DFT results

compound	case	theory	remark	result
N vacancy plus H close to the interface between Al2O3 and the (0001) face of GaN	at a depth of 6.2 Å in GaN, measured from interface 2 between its N face (000-1) and Al2O3	HSE06	one site in one model; the passivant doesn't stay bonded at the defect; not checked against measurements	passivation reaction energy relative to H2 molecules, with the Fermi level at GaN midgap (negative if exothermic) 0.21 eV
N vacancy plus H close to the interface between HfO2 and the (0001) face of GaN	at a depth of 1.5 Å in GaN, measured from interface 1 between its Ga face (0001) and HfO2	r2SCAN	one site in one model; the defect moves or rebonds away from this site; includes a wider rearrangement of the stack; the passivant doesn't stay bonded at the defect; its depth differs with its charge; not checked against measurements	passivation reaction energy relative to H2 molecules, with the Fermi level at GaN midgap (negative if exothermic) -0.64 eV
C on Si's site with added H near the interface of SiO2 on the polar faces of 4H-SiC	1.4 Å into the 4H-SiC from interface 2, the C face, (000-1), of 4H-SiC against SiO2	HISS	one site in one model; not checked against measurements	passivation energy E_pass vs. H2 molecules at EF = Ev + Eg/2 of 4H-SiC (exothermic if negative) 0.37 eV
O dangling bond (backed by one Si) with added H near the interface of amorphous SiO2 on monolayer MoS2	3.4 Å deep in a-SiO2, measured from interface 2	r2SCAN+rVV10	one site in one model; a lower structure may be missing; the same calculation in HSE06 missed its lab check	E_pass with H2 molecules, EF at midgap of monolayer MoS2, negative means exothermic -2.87 eV
near-interface N vacancy complexed with 2 H atoms at Al2O3/Al0.25Ga0.75N(0001)	at a depth of 1.5 Å in Al0.25Ga0.75N, measured from interface 1 between its Ga face (0001) and Al2O3	HISS	one site in one model; the defect moves or rebonds away from this site; includes a wider rearrangement of the stack; a lower state of another sort isn't counted; an unsure charge correction; its depth differs with its charge; not checked against measurements	passivation reaction energy relative to H2 molecules, with the Fermi level at Al0.25Ga0.75N midgap (negative if exothermic) 0.53 eV
Si₂=N• dangling bond with added H near the polar-face Si3N4/Al0.25Ga0.75N interface	interface 1, a-Si3N4 on the metal face of Al0.25Ga0.75N(0001), 3.3 Å into the Si3N4	HISS	one site in one model; the defect moves or rebonds away from this site; a lower structure may be missing; not checked against measurements	passivation reaction energy relative to H2 molecules, with the Fermi level at Al0.25Ga0.75N midgap (negative if exothermic) -1.58 eV
Ge dangling bond (Ge_3≡Ge•) with added H near the GeO2/Ge(110) interface	Ge side of interface 1, d = 0.9 Å	HSE06	one site in one model; a lower structure may be missing; not checked against measurements	defect passivation energy with chemical potentials set by H2 molecules (Fermi energy at Ge midgap, negative if exothermic) -0.61 eV
nitrogen vacancy with added hydrogen near the interface between Si2N2O and (001) silicon	Si side of interface 1, d = 0.2 Å	HSE06	one site in one model; the defect moves or rebonds away from this site; includes a wider rearrangement of the stack; not checked against measurements	defect passivation energy with chemical potentials set by H2 molecules (Fermi energy at Si midgap, negative if exothermic) -0.74 eV
V_O–2H complex near the o-Hf0.5Zr0.5O2(100)/a-SiO2 interface	1.9 Å deep in a-SiO2, measured from interface 1	HISS	one site in one model; the passivant doesn't stay bonded at the defect; not checked against measurements	passivation ΔE (exothermic negative) for atom exchange with H2 molecules, Fermi level at mid-gap in orthorhombic Hf0.5Zr0.5O2 -2.03 eV
Ge dangling bond backed by Si_2Ge, with added H, in the interface region of SiO2 on a strain-relaxed Si0.5Ge0.5(001) substrate	located in Si0.5Ge0.5, interface 2 at a distance of 0.6 Å	HSE06	one site in one model; a lower structure may be missing; this method missed its lab check	passivation reaction energy relative to H2 molecules, with the Fermi level at Si0.5Ge0.5 midgap (negative if exothermic) -0.90 eV
an As dangling bond (backed by two Ga and one Al) with added H near the interface of Al2O3 on As-terminated GaAs(001)	1.0 Å into the GaAs from interface 2, the lower As-terminated (001) face of GaAs against Al2O3	r2SCAN	one site in one model; a lower structure may be missing; leaves out a rebonding of the stack that the other functionals include; not checked against measurements	passivation reaction energy relative to H2 molecules, with the Fermi level at GaAs midgap (negative if exothermic) 0.30 eV
N on Si's site with added H near the interface of Si3N4 on Si(001)	2.1 Å into the Si from interface 1	r2SCAN	one site in one model; includes a wider rearrangement of the stack; not checked against measurements	defect passivation energy with chemical potentials set by H2 molecules (Fermi energy at Si midgap, negative if exothermic) -1.16 eV